Calculated properties

BaNaSF (P4/nmm); DFT (r2SCAN); crystallographic density Dx 3.889 g cm⁻³; mean NN distance 2.701 Å; lattice parameter along the a axis 4.318 Å; cell parameter along the c axis 9.682 Å; ⟨d⟩ from the S site to its 4 NNs 2.763 Å
Ag₂SrTe₂ (I4/mmm); DFT (r2SCAN); hole effective mass (harmonic mean over directions) 0.441 m₀
ZnMg₃Se₂Te₂ (R3m); DFT-PBEsol; mean atomic volume 28.3 Å3/atom
LiHfPtTl (F-43m); DFT (r2SCAN); crystallographic density Dx 14.09 g cm⁻³; mean NN distance 2.819 Å; lattice parameter along the a axis 6.509 Å; ⟨d⟩ from the Tl site to its 8 NNs 2.819 Å
Zn4S2SeTe (Pm); DFT (r2SCAN); mean atomic volume 22.5 Å3/atom
Al₂GaB₂Sb₅ (R3m), -1.5% uniaxial strain parallel to [0001]; vdW-DF2; frequency of the lowest Γ-point optical mode (negative values denote imaginary frequencies) 36.30 cm-1
AlCoSi (P2₁/m); MACE-MPA-0 (machine-learned potential); frequency of the lowest Γ-point optical mode (negative values denote imaginary frequencies) 163.8 cm-1
Ga₃InP₃As (Amm2), -1% uniaxial strain parallel to [001]; MACE-MPA-0+D3(BJ) (machine-learned potential); mean atomic volume 22.2 Å3/atom
NbTiB₄ (Pmma), superlattice, 2/2 stacking; DFT (r2SCAN); mean bond length at the Nb site for 12-fold coordination 2.423 Å
Sr₃Ba₃As₂PBr₃ (Cm), biaxially strained by +2.4% in the (010) plane; MS2; calculated min. direct gap 1.599 eV
CaGaAlS4 (P4/nbm), on the lattice of SrGaAlS4; hybrid DFT (HSE06); mean NN distance 2.388 Å; ⟨d⟩ from the Ca site to its 8 NNs 3.150 Å
VZrN₂ (Pmma), at the lattice parameters of ZrTiN₂; DFT (r2SCAN); density of electronic states g(E) within roughly 0.2 eV on either side of the Fermi level 0.341 states/eV per atom; spin polarization near the Fermi level 19.11 %; maximum local spin moment 1.199 Bohr magnetons